Crystal	Space group	Case	Theory	Remark	Arrhenius activation energy at 300 °C of the net-transport (not tracer) diffusivity of Hf (along a) [eV]	Log10 of the net-transport (not tracer) diffusivity of Hf in cm²/s at 100 °C (along a)	Log10 of the net-transport (not tracer) diffusivity of Hf in cm²/s at 300 °C (along a)	Log10 of the net-transport (not tracer) diffusivity of Hf in cm²/s at 400 °C (along a)
orthorhombic AlHf	Cmcm	0.2 at.% Hf-rich	RPBE + transition-state theory with r2SCAN vibrations	the same calculation in r2SCAN missed its lab check on diffusion in compounds; a lower path may exist	2.45	-37.8	-26.2	-23.0
orthorhombic hafnium disilicide	Cmcm	0.2 at.% Hf-rich	RPBE + transition-state theory with r2SCAN vibrations	the same calculation in r2SCAN missed its lab check on diffusion in compounds; a lower path may exist	2.61	-41.8	-29.5	-26.1